Simulation summary

1. one Sr atom on free-standing pristine monolayer 1H-TaS2, at the transition state for passing through: rev-vdW-DF2 magnitude of z relative to the sheet midplane 0.56 Å, electrons lost by Sr according to Bader charge analysis 1.34 e, Sr magnetic moment (Hirshfeld) 0.00 μB, total spin moment of the cell 0 μB, closest Sr–S distance 2.65 Å, closest Sr–Ta distance 3.21 Å
2. clean InP(110) surface, reaction H2S(g) → SH* + H* (dissociative adsorption; SH goes to the In atom and H to the P atom) at two top atoms that surface each other across a trough (bare In and bare P), 1.47 nm² cell: HSE06-D3(BJ)//r²SCAN+rVV10 (remark: not checked against measurements) ΔE_ads of the pre-reaction complex (negative when bound) -0.97 eV, E(product) − E(separated reactants) -1.03 eV
3. trigonal TiBr₂ (No. 164): rev-vdW-DF2 (remark: has imaginary modes; open d shells are described poorly without a U) volume 23.4 Å³ per atom
4. freestanding HfO₂ membrane with (111) faces and 5 cation layers, derived from the polar oIII polymorph (Pca2_1), polar axis c, with 1 × (O replaced by N on the positive face and O replaced by F on the negative face) per 45 Å² cell: r²SCAN+rVV10 (remark: not checked against measurements; the k-mesh can miss a band edge) depth of the bulk conduction band minimum below the vacuum level of the positive polar face 1.91 eV, electron affinity (EA) based on the bulk conduction band edge, on the face with negative polarisation charge 2.29 eV